First-principles data

Task: estimate the rev-vdW-DF2//r²SCAN+rVV10 result for the reaction C2H4(g) → C2H4* (addition to dangling bonds; one C atom bonds to each site) at the two atoms of one dimer (bare Ge and bare Ge) on otherwise H-covered Si(001)-2×1 (2.36 nm² cell) (remark: r2SCAN+rVV10 missed its lab check on barriers).
Answer: activation barrier relative to the adsorbed state 0.31 eV, E_TS − E(separated reactants) -0.30 eV and reverse reaction barrier 0.97 eV